Simulation summary

| Crystal | Symmetry | Case | Theory | Remark | Magnetic moment [μB/atom] |
|---|---|---|---|---|---|
| AlCoFe4 (110) surface | P4/mmm | 7.9 Å film | hybrid DFT (HSE06) | - | 2.25 |
| NiS4Ta2 | P-3m1 | - | DFT (LDA) | - | 0.00 |
| Ni2MnGa | I4/mmm | (100) surface, 3.7 Å film | MS0 | - | 1.27 |
| Co3Ni2Pt | - | (100) surface slab, about 11 Å thick (on the ordered crystal's own axes), with Fe for the outermost Ni | BEEF-vdW | - | 1.40 |
| MnSi6V2 | C222 | - | BEEF-vdW | - | 0.09 |
| Co6TaTi5 | - | (010) surface slab, about 12 Å thick ({110} on the underlying cubic axes), with Pt for the outermost Co | hybrid DFT (HSE06) | - | 0.45 |
| CaCl6CsMn | C2 | - | r²SCAN+rVV10 | - | 0.44 |
| Au6Mn2Pd3 | C2/m | - | OFR2 | - | 0.78 |
| Co6Ga5Ge | Cmmm | - | HSE03 | - | 0.40 |
| Co10MnNi | Pmm2 | - | hybrid DFT (HSE06) | - | 2.04 |
| ErKTe2 | R-3m | - | BEEF-vdW | - | 0.71 |
| CuRu | - | (11-20) surface slab, about 8 Å thick, with Co for the outermost Ru | DFT-PBEsol | - | 0.36 |
| CoLaSr (100) surface | Cmcm | 5.9 Å film | DFT-PBEsol | doubtful: a label or description may not fit the structure that was computed | 0.22 |
| Ni2Pt4TaV | C222 | - | DFT (r2SCAN) | - | 0.10 |
| MoSiTa | - | (010) surface slab, about 12 Å thick ({100} on the underlying tetragonal axes), with Ti for the outermost Ta | DFT-PBEsol | - | 0.10 |
| L12 Pt3Tm (111) surface | - | 4.7 Å film | DFT (r2SCAN) | - | 0.57 |